S5SeSn4Te2, freestanding sheet / DFT (PBE) (remark: doubtful) / work function 5.1 eV
CuO, sheet, on the lattice of SnO / DFT-LDA (remark: doubtful: it relaxed to a cell whose proportions differ from the given one's by over 8%) / work function 6.4 eV
TaTe2, freestanding sheet, +4.5% biaxial strain in its plane / r2SCAN meta-GGA / work function 5.2 eV
S2Se2VW, freestanding sheet, on the lattice of NbWS2Se2 / r2SCAN meta-GGA / work function 5.7 eV